compound	symmetry	case	method	remark	formation energy per atom [eV atom⁻¹]
Ag2Na3F5	Immm, no. 71	-	SevenNet-0 (machine-learned potential)	-	-2.0
Al6P3Sb2As	C2, no. 5	-	r2SCAN+D3(BJ)	doubtful: it includes the strain energy of another functional's geometry	-0.5
AgAl	P-6m2	-	DFT-PBE	doubtful: it includes the strain energy of another functional's geometry	0.0
Zr3N4	Fd-3m	-	DFT-PBEsol	doubtful	-1.7
Ni3Fe2	C2/m, no. 12	-	DFT (LDA)	doubtful: it includes the strain energy of another functional's geometry	0.0
ordered Ta0.5Nb0.5OS	Cm, no. 8	sheet, 1-layer	SevenNet-0 (machine-learned potential)	doubtful: it includes the strain energy of another functional's geometry	-1.6
NbSrO3	P4/mbm, no. 127	-	DFT-PBE	doubtful: it includes the strain energy of another functional's geometry	-2.8
disilicon carbide (Si2C)	Fd-3m, no. 227	-	PET-OMAD-S (machine-learned potential)	-	0.5
NaCu4S3O	P3m1	-	DFT-PBE	-	-0.4
CdHg2ZnS4	Cm	-	PBE+D4	doubtful: it includes the strain energy of another functional's geometry	-0.5
LuY2Bi3O9	P31m, no. 157	-	DFT-PBE	-	-2.3
TiVSi4	Amm2	-	DFT-PBE	-	-0.4